{"formula": "Rb2NbSeCl5", "sg": "I4mm", "xc": "DFT (PBEsol)", "static dielectric constant ε_0": 9.9}
{"formula": "Ba₂CdO₃", "sg": "P-3m1, trigonal", "xc": "r2SCAN meta-GGA", "hole effective mass (harmonic mean over directions) [m_0]": 0.973}